Gallium-site tin (9-fold site) in hexagonal Ga$_{4}$Co$_{2}$Hf$_{3}$ [P$\bar{6}$, No. 174] (dopant: Sn, 8.33%) was studied in r²SCAN, where its unit-cell edge length a equals 6.595 Å, its length of lattice vector c equals 3.818 Å, its mean dopant-site bond length (CN = 9) equals 2.830 Å and its atomic volume change ΔΩ/Ω$_{0}$ equals 2.144 %.

Within mBEEF, trigonal CrNb$_{2}$Ta$_{3}$C$_{6}$ [P3m1, No. 156] is found to have a mean density of states in a window of roughly ±0.4 eV centred on E$_{F}$ of 0.306 states/eV per atom, a DOS spin polarization near E$_{F}$ of -4.43 % and a largest single-site spin moment (m$_{max}$) of 2.531 Bohr magnetons.

Within GGA-PBEsol, tetragonal CrW$_{2}$ZrN$_{2}$ [P4mm, No. 99] is found to have an average volume per atom of 11.8 Å³/atom.

Within DSH, silver-site lead (site 1 of 3) in tetragonal ordered Ag$_{3}$Ta$_{0.5}$Nb$_{0.5}$Te$_{4}$ [P$\bar{4}$m2, No. 115] (1/12 substitution) is found to have a total spin magnetic moment of the cell of 1 Bohr magnetons and a largest single-site spin moment (m$_{max}$) of 0.419 Bohr magnetons.

Within r²SCAN, a neutral Y vacancy in BaYSe2F [P4/mmm] (30-atom cell) is found to have a largest displacement magnitude among host-lattice atoms of 1.049 Å.

Within DD-RSH-CAM, a neutral Ge vacancy in ScGeNbO6 [P42nm] (36-atom cell) (remark: doubtful) is found to have a calculated maximum gap around the Fermi energy of 3.071 eV.

Within DFT-LDA, the (101) surface of Ta5W4Pt [P4/mmm] (12.7 Å film) is found to have a WF of 3.61 eV.

A neutral strontium-site vacancy in double perovskite NbCoSr$_{2}$O$_{6}$ [Fm$\bar{3}$m, No. 225] (pure-element reservoirs, 40-atom supercell) was studied in GGA-PBEsol (remark: doubtful), where its energy of formation equals 6.99 eV.

Within HSE, hexagonal NiPdLa$_{2}$Sb$_{2}$ [P$\bar{6}$m2, No. 187] is found to have a mean density of states in a window of roughly ±0.2 eV centred on E$_{F}$ of 0.279 states/eV per atom.

Iron-site platinum in cubic iron monoaluminide (FeAl) [Pm$\bar{3}$m, No. 221] (dopant: Pt, 25%) was studied in AM05+SOC, where its maximum on-site orbital magnetic moment (absolute value) equals 0.032 Bohr magnetons.

monoclinic Pt$_{5}$CoSc$_{3}$La$_{6}$ [Pm, No. 6] (middle one of the dopant pairs) was studied in r2SCAN+SOC (remark: doubtful: it includes the strain energy of another functional's geometry), where its pair association energy (negative favors association) equals -0.039 eV.

Within SevenNet-0 (machine-learned potential), the (11-20) surface of BaCuTeO6 [P312] (7.7 Å film) is found to have a γ$_{surf}$ of 0.69 J m-2.

Cs substituting for Rb in RbBaBr3 [Pmmn] (1 in 6) was studied in r2SCAN+rVV10 (remark: doubtful: it includes the strain energy of another functional's geometry), where its ΔE$_{sub}$ equals -0.17 eV.

Within HSE, chlorine-site fluorine in rhombohedral RuRbCl$_{6}$ [R$\bar{3}$m, No. 166] (1/24 substitution) is found to have a ΔE$_{sub}$ of -1.67 eV.

tetragonal PtLaAs (110) [I4$_{1}$md, No. 109] (7.4 Å slab) was studied in TM, where its electron affinity (EA) equals 3.50 eV.

Within HISS, tetragonal NbVO$_{4}$ (001) [I4$_{1}$/a, No. 88] (10.1 Å slab) is found to have an IP of 7.06 eV.

Platinum-site gold in tetragonal AgPt$_{2}$ [I4/mmm, No. 139] (1/18 substitution) was studied in r2SCAN+SOC, where its mean density of states in a window of roughly ±0.4 eV centred on E$_{F}$ equals 0.804 states/eV per atom.

orthorhombic W$_{7}$TaNb [Fmm2, No. 42] was studied in SCAN+rVV10 (remark: doubtful: it includes the strain energy of another functional's geometry), where its alloy formation enthalpy from the I4/mmm parent compounds NbW$_{8}$ and NbTa$_{8}$ equals -34.78 meV per atom.

Within DFT-LDA, hexagonal VNb$_{3}$Ta$_{2}$N$_{6}$ [P$\bar{6}$m2, No. 187] is found to have a mean density of states in a window of roughly ±0.4 eV centred on E$_{F}$ of 0.281 states/eV per atom.

N substituting for O in Zr3C2O [C2/m] (1 in 6) was studied in HSEsol, where its mean density of states in a window of roughly ±0.4 eV centred on E$_{F}$ equals 0.203 states/eV per atom.

orthorhombic ordered Cd$_{0.75}$Zn$_{0.25}$Se$_{0.5}$Te$_{0.5}$ [Pmm2, No. 25] was studied in DD-RSH-CAM, where its calculated maximum gap around the Fermi energy equals 1.632 eV and its calculated E$_{gap}$ (HOMO-LUMO) equals 1.632 eV.

Copper-site germanium in cubic CuAu$_{3}$ [Pm$\bar{3}$m, No. 221] (1/8 substitution) was studied in r2SCAN+SOC (remark: doubtful: it includes the strain energy of another functional's geometry), where its ΔE$_{sub}$ equals 0.92 eV.

Within r²SCAN, MgRuGa [I4mm] is found to have an enthalpy of formation of -0.26 eV/atom.

Within HSE, orthorhombic VZnO$_{3}$ (010) [Cmcm, No. 63] (20.3 Å slab) is found to have a mean NN distance of 1.808 Å, a slab thickness d between the centres of the outermost atoms of 19.89 Å and a separation of the closest pair of atoms of 1.569 Å.

tetragonal Zn$_{3}$AlMn$_{4}$ [I4/mmm, No. 139] was studied in HSE, where its average volume per atom equals 15.5 Å³/atom.

tetragonal Sc$_{2}$BaAs$_{2}$ [I4/mmm, No. 139] was studied in GGA-PBEsol, where its lowest optical-branch frequency at the BZ center (negative for an imaginary mode) equals 65.99 cm^-1.

Within r²SCAN, a neutral Hf-on-Ge antisite in Hf2NbGe [P4/mmm] (32-atom cell, from the pure elements) is found to have an energy of formation of 2.23 eV.

Within HSE, tetragonal InZnLa$_{6}$ (100) [I4/mmm, No. 139] (7.9 Å slab) (remark: doubtful: it includes the strain energy of another functional's geometry) is found to have a γ$_{surf}$ of 0.68 J m-2.

Within r²SCAN, tetragonal NbY$_{4}$N$_{5}$ (100) [I4, No. 79] (11.2 Å slab) is found to have a mean density of states in a window of roughly ±0.2 eV centred on E$_{F}$ of 0.270 states/eV per atom.

Ga2SSe2 [Imm2] was studied in GW (G0W0@r2SCAN), where its calculated maximum gap around the Fermi energy equals 2.614 eV and its calculated E$_{gap}$ (HOMO-LUMO) equals 2.614 eV.

Tungsten-site cobalt in orthorhombic tungsten diphosphide (1/12 substitution) was studied in GGA-PBEsol, where its mean density of states in a window of roughly ±0.4 eV centred on E$_{F}$ equals 0.243 states/eV per atom.

The (010) surface of YAlO3 [Pmc21] (11.3 Å film) was studied in r2SCAN+D3(BJ)-ATM, where its electron affinity (EA) equals 2.08 eV.